DFT results

Compound  Case  Method  Remark  Result
bond scission of adsorbed CH3CH2CHC that gives CH3CHCHC* and H* on platinum (111)  -  harmonic transition-state theory on RPBE//rev-vdW-DF2  -  log10(k_f/s⁻¹) at 200 °C 5.8; log10(k_f/s⁻¹) at 300 °C 7.2; log10(k_f/s⁻¹) at 400 °C 8.1; log10 of the reverse rate constant in s⁻¹ at 300 °C, per site at unit coverages 9.4
the reaction MoO2Br2* → MoOBr2* + O* on Mo(110) precovered with 14.3 Al per nm²  1.12 nm² cell  harmonic transition-state theory on r2SCAN+rVV10//rev-vdW-DF2  the same calculation in rev-vdW-DF2 missed its lab check on clean surfaces' barriers; an adsorbed state may be short-lived; it may split as it lands; the barrier may be far too high, as the top wasn't joined to the reactant; no saddle, as the path falls straight to the products; may be too fast, as any rise to the separated fragments isn't counted  log10(k_f/s⁻¹) at 200 °C 3.5; log10(k_f/s⁻¹) at 300 °C 5.1; log10(k_f/s⁻¹) at 400 °C 6.2
the reaction TiCpCl3* + Si* → TiCpCl2* + SiCl* on Si-terminated C54-TiSi2(111) precovered with 8.8 Si per nm²  1.82 nm² cell  harmonic transition-state theory on RPBE//rev-vdW-DF2  the saddle has no imaginary mode on a rigid slab; the surface itself rearranges; the search may have missed a lower arrangement of the layer; may be too fast, as any rise to the separated fragments isn't counted  log10 of the forward rate constant in site⁻¹ s⁻¹ at 200 °C and unit coverages -9.3; log10 of the forward rate constant in site⁻¹ s⁻¹ at 300 °C and unit coverages -5.7; log10 of the forward rate constant in site⁻¹ s⁻¹ at 400 °C and unit coverages -3.2
reaction Ru(EtCp)(dmpd)* + O* → Ru(CH3C(CH2)CHC(CH2)CH2)(EtCp)* + OH* on Ru(10-15)  dmpd: 2,4-dimethylpentadienyl  harmonic transition-state theory on rev-vdW-DF2  this method missed its lab check on barriers; the barrier may be far too high, as the path may not begin at the reactant's lowest pose  log10 of the forward rate constant in site⁻¹ s⁻¹ at 200 °C and unit coverages -3.9; log10 of the forward rate constant in site⁻¹ s⁻¹ at 300 °C and unit coverages -1.2; log10 of the forward rate constant in site⁻¹ s⁻¹ at 400 °C and unit coverages 0.7
reaction AlH(Cp)* → Al(Cp)* + H* on Al/Cu-terminated η2-CuAl(001) (axes b < c < a)  -  harmonic transition-state theory on r2SCAN+rVV10//rev-vdW-DF2  the same calculation in rev-vdW-DF2 missed its lab check on barriers  log10(k_f/s⁻¹) at 200 °C 8.2; log10(k_f/s⁻¹) at 300 °C 9.2; log10(k_f/s⁻¹) at 400 °C 9.7; log10 of the reverse rate constant in s⁻¹ at 300 °C, per site at unit coverages 13.0
the reaction AlFI* → AlF* + I* on Al-terminated D023-ZrAl3(110)  -  harmonic transition-state theory on rev-vdW-DF2  this method missed its lab check on barriers  log10(k_f/s⁻¹) at 200 °C 11.4; log10(k_f/s⁻¹) at 300 °C 11.7; log10(k_f/s⁻¹) at 400 °C 11.9; log10 of the reverse rate constant in s⁻¹ at 300 °C, per site at unit coverages 11.7
the reaction SiH2Cl2* → SiHCl2* + H* on Si-terminated IrSi(011) (axes b < a < c) precovered with 19.1 Ir per nm²  1.57 nm² cell  harmonic transition-state theory on rev-vdW-DF2  this method missed its lab check on clean surfaces' barriers; the surface itself rearranges; it may split as it lands; the saddle is mainly another motion than the bond's breaking  log10(k_f/s⁻¹) at 200 °C 11.3; log10(k_f/s⁻¹) at 300 °C 11.5; log10(k_f/s⁻¹) at 400 °C 11.6
reaction TiCpCl3* → TiCl3* + (Cp)* on Al-terminated Al3Ti(110) precovered with 7.1 CH3 per nm²  simulation cell of 1.4 nm² in the surface plane  harmonic transition-state theory on r2SCAN+rVV10//rev-vdW-DF2  the same calculation in rev-vdW-DF2 missed its lab check on clean surfaces' barriers; an adsorbed state may be short-lived; the layer has a lower arrangement that the search missed; the program warned about an electronic state; the layer rearranges into a lower form than its reference; the search may have missed a lower arrangement of the layer; the layer is metastable; only an estimate, as no saddle converged; may be too fast, as any rise to the separated fragments isn't counted  log10(k_f/s⁻¹) at 200 °C -23.5; log10(k_f/s⁻¹) at 300 °C -17.1; log10(k_f/s⁻¹) at 400 °C -12.6
dissociation of adsorbed SiFI2 into adsorbed SiFI and I on the Co/Si-terminated CoSi2(110) surface  -  harmonic transition-state theory on rev-vdW-DF2  this method missed its lab check on barriers  log10(k_f/s⁻¹) at 200 °C 11.4; log10(k_f/s⁻¹) at 300 °C 11.6; log10(k_f/s⁻¹) at 400 °C 11.7; log10 of the reverse rate constant in s⁻¹ at 300 °C, per site at unit coverages 9.8
the reaction RuCp2* → Ru(cyclo[CCHCHCHCH])(Cp)* + H* on Al-terminated RuAl(100) precovered with 6.2 CH3 per nm²  1.61 nm² cell  harmonic transition-state theory on rev-vdW-DF2  this method missed its lab check on clean surfaces' barriers; may be too fast, as any rise to the separated fragments isn't counted  log10(k_f/s⁻¹) at 200 °C -1.6; log10(k_f/s⁻¹) at 300 °C 0.9; log10(k_f/s⁻¹) at 400 °C 2.7; log10 of the reactive sticking probability at 300 °C, assuming no blocking by the layer -10.5
the reaction NbI5* → NbI4* + I* on Si-terminated NbSi2(10-12) precovered with 6.5 CH3 per nm²  1.53 nm² cell  harmonic transition-state theory on r2SCAN+rVV10//rev-vdW-DF2  the same calculation in rev-vdW-DF2 missed its lab check on clean surfaces' barriers; the surface itself rearranges; includes a transfer of charge that depends on the cell, and is probably overstated; the barrier may be far too high, as the path may not begin at the reactant's lowest pose; the layer rearranges into a higher form than its reference, and a lower one may exist; may include a further rebuilding of the surface; may be too fast, as any rise to the separated fragments isn't counted  log10(k_f/s⁻¹) at 200 °C -13.9; log10(k_f/s⁻¹) at 300 °C -9.5; log10(k_f/s⁻¹) at 400 °C -6.5
surface reaction RhCl(PF3)2_ads → Rh(PF3)2_ads + Cl_ads on Rh(111) with 15.9 × 10¹⁴ cm⁻² of preadsorbed Zn  simulation cell of 1.57 nm² in the surface plane  harmonic transition-state theory on r2SCAN+rVV10//rev-vdW-DF2  the same calculation in rev-vdW-DF2 missed its lab check on clean surfaces' barriers; it may split as it lands; the slab's lower magnetic state isn't used; may be too fast, as any rise to the separated fragments isn't counted  log10(k_f/s⁻¹) at 200 °C 11.9; log10(k_f/s⁻¹) at 300 °C 12.0; log10(k_f/s⁻¹) at 400 °C 12.1
cyclo[CH(SiCl3)CHCHCHCH]_ads → cyclo[CH(SiCl2)CHCHCHCH]_ads + Cl_ads at the Si/Ti-terminated Ti5Si3(0001) surface  -  harmonic transition-state theory on r2SCAN+rVV10//rev-vdW-DF2  the same calculation in rev-vdW-DF2 missed its lab check on barriers; run without spin, with rev-vdW-DF2's change with spin added; the program warned about an electronic state  log10(k_f/s⁻¹) at 200 °C 7.0; log10(k_f/s⁻¹) at 300 °C 8.0; log10(k_f/s⁻¹) at 400 °C 8.7; log10 of the reverse rate constant in s⁻¹ at 300 °C, per site at unit coverages -16.8; log10 of the reactive sticking coefficient at 300 °C 0.0
reaction Ni(CH2CHCH2)(Cp)* → Ni(CH2CHCH2)* + (Cp)* on Ni-terminated δ-Ni2Si(100) (axes b < a < c) precovered with 3.8 Cl per nm²  simulation cell of 1.05 nm² in the surface plane  harmonic transition-state theory on RPBE//rev-vdW-DF2  the layer rearranges into a higher form than its reference, and a lower one may exist; close to its periodic image, so may depend on the cell's size; DFT didn't follow the whole path; may be too fast, as any rise to the separated fragments isn't counted; the reactant is unbound in this method, so this means little  log10(k_f/s⁻¹) at 200 °C 9.8; log10(k_f/s⁻¹) at 300 °C 10.5; log10(k_f/s⁻¹) at 400 °C 10.9
dissociation of adsorbed SiH4 into SiH3* and H* on Si-terminated WSi2(112) (tetragonal phase) bearing 4.8 CH3 per nm²  simulation cell of 1.24 nm² in the surface plane  harmonic transition-state theory on r2SCAN+rVV10//rev-vdW-DF2  the same calculation in rev-vdW-DF2 missed its lab check on clean surfaces' barriers; the saddle is mainly another motion than the bond's breaking  log10(k_f/s⁻¹) at 200 °C 2.9; log10(k_f/s⁻¹) at 300 °C 4.2; log10(k_f/s⁻¹) at 400 °C 5.1; log10 of the reverse rate constant in s⁻¹ at 300 °C, per site at unit coverages 2.7; log10 of the reactive sticking probability at 300 °C, assuming no blocking by the layer -8.4
reaction AlCl* → Al* + Cl* on Al/Rh-terminated RhAl(110) precovered with 4.9 AlCl per nm²  simulation cell of 1.01 nm² in the surface plane  harmonic transition-state theory on rev-vdW-DF2  this method missed its lab check on clean surfaces' barriers; the barrier may be too high, as the path starts above the reactants' lowest state  log10(k_f/s⁻¹) at 200 °C -6.9; log10(k_f/s⁻¹) at 300 °C -3.6; log10(k_f/s⁻¹) at 400 °C -1.2
H atom transfer from adsorbed CH3CH(CH3)N to the Al-terminated Ni2Al3(10-11) surface, leaving CH3C(CH3)N*  -  harmonic transition-state theory on RPBE//rev-vdW-DF2  -  log10(k_f/s⁻¹) at 200 °C 8.3; log10(k_f/s⁻¹) at 300 °C 9.1; log10(k_f/s⁻¹) at 400 °C 9.7; log10 of the reverse rate constant in s⁻¹ at 300 °C, per site at unit coverages 9.7
reaction Al(N(CH3)2)3* → Al(N(CH3)2)2* + N(CH3)2* on Al/Sc-terminated Al3Sc(111) precovered with 10.3 Sc per nm²  simulation cell of 2.03 nm² in the surface plane  harmonic transition-state theory on optB88-vdW//rev-vdW-DF2  the same calculation in rev-vdW-DF2 missed its lab check on clean surfaces' barriers; the surface itself rearranges; may be too fast, as any rise to the separated fragments isn't counted  log10(k_f/s⁻¹) at 200 °C 10.5; log10(k_f/s⁻¹) at 300 °C 10.9; log10(k_f/s⁻¹) at 400 °C 11.2; log10 of the reactive sticking coefficient at 300 °C 0.0
the reaction IrCl(CO)3* → Ir(CO)3* + Cl* on Al/Ir-terminated IrAl(110) precovered with 5.9 CH3 per nm²  1.02 nm² cell  harmonic transition-state theory on RPBE//rev-vdW-DF2  the saddle has no imaginary mode on a rigid slab; may be too fast, as any rise to the separated fragments isn't counted  log10(k_f/s⁻¹) at 200 °C 7.4; log10(k_f/s⁻¹) at 300 °C 8.3; log10(k_f/s⁻¹) at 400 °C 9.0; log10 of the reactive sticking probability at 300 °C, assuming no blocking by the layer -9.2
transfer of one H atom from adsorbed cyclo[CH(SiH3)CHCHCHCH] to the surface, giving cyclo[CH(SiH2)CHCHCHCH]*, on the silicon-terminated (110) facet of Mo5Si3  -  harmonic transition-state theory on rev-vdW-DF2  this method missed its lab check on barriers; it probably has a faster way to split; no saddle was found on the path  log10(k_f/s⁻¹) at 200 °C 11.6; log10(k_f/s⁻¹) at 300 °C 11.9; log10(k_f/s⁻¹) at 400 °C 12.2; log10 of the reverse rate constant in s⁻¹ at 300 °C, per site at unit coverages 4.4; log10 of the reactive sticking coefficient at 300 °C 0.0
dissociation of SiI2OCH3* into SiIOCH3* and I* on the Si-terminated HfSi(210) surface (lattice parameters b < c < a)  -  harmonic transition-state theory on RPBE//rev-vdW-DF2  -  log10(k_f/s⁻¹) at 200 °C 13.0; log10(k_f/s⁻¹) at 300 °C 13.1; log10(k_f/s⁻¹) at 400 °C 13.1; log10 of the reverse rate constant in s⁻¹ at 300 °C, per site at unit coverages 11.1
bond scission of adsorbed CCCH(O)O that gives CCCHO* and O* on iridium (100)  -  harmonic transition-state theory on RPBE//rev-vdW-DF2  -  log10(k_f/s⁻¹) at 200 °C 13.0; log10(k_f/s⁻¹) at 300 °C 13.1; log10(k_f/s⁻¹) at 400 °C 13.1; log10 of the reverse rate constant in s⁻¹ at 300 °C, per site at unit coverages 4.6
reaction AlH(CH3)2* → Al(CH3)2* + H* on Al-terminated γ-TiAl(110) precovered with 8.8 Cl per nm²  simulation cell of 1.37 nm² in the surface plane  harmonic transition-state theory on rev-vdW-DF2  this method missed its lab check on clean surfaces' barriers; the surface itself rearranges; the layer rearranges into a lower form than its reference; it may split as it lands; the layer has a lower arrangement that the search missed; counts from the reactant's rearranged layer; the top may be too high, as its layer is in a higher form than the reactant's; the search may have missed a lower arrangement of the layer; may include a further rebuilding of the surface; the layer is metastable  log10(k_f/s⁻¹) at 200 °C 6.5; log10(k_f/s⁻¹) at 300 °C 7.6; log10(k_f/s⁻¹) at 400 °C 8.4
cleavage of adsorbed RuO4 to adsorbed RuO3 plus adsorbed O on Ru/Si-terminated CsCl-type RuSi(110) precovered to 7.2 CH3 per nm²  simulation cell of 0.97 nm² in the surface plane  harmonic transition-state theory on optB88-vdW//rev-vdW-DF2  the same calculation in rev-vdW-DF2 missed its lab check on clean surfaces' barriers; the surface itself rearranges; an adsorbed state may be short-lived; no saddle, and the path may rise further; may be too fast, as any rise to the separated fragments isn't counted  log10(k_f/s⁻¹) at 200 °C 9.2; log10(k_f/s⁻¹) at 300 °C 9.8; log10(k_f/s⁻¹) at 400 °C 10.2